We ran r2SCAN on a neutral Ru vacancy (next to 4 Pt and 8 Ru) in Ru5Pt3 [Cmm2] (32-atom cell, Ru-rich) and found that its formation energy is 1.38 eV.
We ran LDA on a neutral aluminum vacancy defect (VAl) (site 1 of 4) in Al7Ag [P4/mmm] (32-atom host supercell, Al-rich regime) (remark: doubtful: it includes the strain energy of another functional's geometry) and found that its formation energy is 0.76 eV.